Simulation summary

The V_O–S complex in tetragonal IrO2 (P42/mnm) (S with 3 Ir and 1 O neighbors) was studied in r2SCAN meta-GGA (remark: not checked against measurements), where its vacancy trapping energy of interstitial sulfur neglecting zero-point energy (positive when trapping is favorable) equals 5.50 eV and its interstitial S–vacancy binding energy including zero-point energy (positive = attractive) equals 5.51 eV.